[DFT-HSE06] Rb5TlF6 (#12): computed minimum direct band gap = 6.16 eV, computed fundamental gap including spin–orbit effects = 5.76 eV, computed lowest direct energy gap with spin–orbit effects = 5.78 eV
[DFT-r2SCAN] CdScIO6 (#163): computed minimum direct band gap = 2.78 eV, computed fundamental gap including spin–orbit effects = 2.53 eV
[DFT-HSE06] ZnCoSnO4 (Imma): computed minimum direct band gap = 2.31 eV, computed fundamental gap including spin–orbit effects = 2.31 eV
[DFT-HSE06] SrHfGeO5 (C2/c): computed minimum direct band gap = 5.47 eV, computed fundamental gap including spin–orbit effects = 5.46 eV, computed lowest direct energy gap with spin–orbit effects = 5.46 eV
[DFT-HSE06] K2HgSe (#225): computed minimum direct band gap = 2.49 eV, computed fundamental gap including spin–orbit effects = 2.25 eV, computed lowest direct energy gap with spin–orbit effects = 2.25 eV
[DFT-HSE06] C17H17NO2S (#4): computed minimum direct band gap = 4.27 eV, computed fundamental gap including spin–orbit effects = 4.24 eV
[DFT-HSE06] BaPb2F6 (C2/m): computed minimum direct band gap = 5.17 eV, computed fundamental gap including spin–orbit effects = 4.81 eV, computed lowest direct energy gap with spin–orbit effects = 4.85 eV
[DFT-HSE06] RbSn3Cl7 (#12): computed minimum direct band gap = 3.40 eV, computed fundamental gap including spin–orbit effects = 3.07 eV, computed lowest direct energy gap with spin–orbit effects = 3.34 eV
[DFT-HSE06] RbBaAs3 (#12): computed minimum direct band gap = 1.00 eV, computed fundamental gap including spin–orbit effects = 0.97 eV
[DFT-HSE06] C14H14BrNO (#2): computed minimum direct band gap = 2.82 eV, computed fundamental gap including spin–orbit effects = 2.72 eV
[DFT-HSE06] NaSrAs (#62): computed minimum direct band gap = 1.70 eV, computed fundamental gap including spin–orbit effects = 1.64 eV
[r²SCAN+rVV10] InCrSe3 (Pnma): computed minimum direct band gap = 1.46 eV
[DFT-HSE06] LaPtSb (#216): computed minimum direct band gap = 0.88 eV, computed fundamental gap including spin–orbit effects = 0.66 eV, computed lowest direct energy gap with spin–orbit effects = 0.66 eV
[DFT-HSE06] Ag3CrI2F6 (C2/m): computed minimum direct band gap = 0.35 eV
[DFT-HSE06] Cs2AuTaS4 (#70): computed minimum direct band gap = 3.36 eV, computed fundamental gap including spin–orbit effects = 3.11 eV, computed lowest direct energy gap with spin–orbit effects = 3.29 eV
[DFT-HSE06] Cu2CmO4 (I41/a): computed minimum direct band gap = 1.81 eV, computed fundamental gap including spin–orbit effects = 1.72 eV
[DFT-HSE06] Li4VBr6F (#8): computed minimum direct band gap = 2.86 eV
[DFT-HSE06] PbZrCl6 (#12): computed minimum direct band gap = 4.09 eV, computed fundamental gap including spin–orbit effects = 3.77 eV, computed lowest direct energy gap with spin–orbit effects = 3.77 eV
[DFT-HSE06] Ra2FeSbO6 (#225): computed minimum direct band gap = 3.33 eV, computed fundamental gap including spin–orbit effects = 3.20 eV
[DFT-HSE06] Tl2CaSnO6 (#146): computed minimum direct band gap = 1.81 eV, computed fundamental gap including spin–orbit effects = 1.79 eV, computed lowest direct energy gap with spin–orbit effects = 1.79 eV
[DFT-HSE06] ZnSeO3·H2O (#14): computed minimum direct band gap = 5.93 eV, computed fundamental gap including spin–orbit effects = 5.89 eV
[DFT-HSE06] MgTaV2O6 (#1): computed minimum direct band gap = 1.57 eV, computed fundamental gap including spin–orbit effects = 1.45 eV
[r²SCAN+rVV10] CsRb2CdCl5 (#140): computed minimum direct band gap = 4.03 eV
[DFT-HSE06] Ba2MnGaS5 (Cmc21): computed minimum direct band gap = 0.78 eV
[DFT-HSE06] PbCdF4 (P4/mmm): computed minimum direct band gap = 5.25 eV, computed fundamental gap including spin–orbit effects = 4.43 eV, computed lowest direct energy gap with spin–orbit effects = 5.11 eV
[DFT-HSE06] NiRhTeO6 (#102): computed minimum direct band gap = 1.57 eV
[DFT-HSE06] KCoTiSe3 (#11): computed minimum direct band gap = 0.94 eV
[DFT-HSE06] RaLaEuZnO5 (#69): computed minimum direct band gap = 2.33 eV
[DFT-HSE06] SrMgPaN3 (P21/m): computed minimum direct band gap = 3.17 eV, computed fundamental gap including spin–orbit effects = 2.87 eV, computed lowest direct energy gap with spin–orbit effects = 2.93 eV
[DFT-r2SCAN] Rb2KAsO4 (#121): computed minimum direct band gap = 3.98 eV
[DFT-HSE06] K4V2O3(SO4)4 (#2): computed minimum direct band gap = 3.44 eV, computed fundamental gap including spin–orbit effects = 3.44 eV
[DFT-HSE06] BiScIn2O6 (#146): computed minimum direct band gap = 3.96 eV, computed fundamental gap including spin–orbit effects = 3.53 eV, computed lowest direct energy gap with spin–orbit effects = 3.58 eV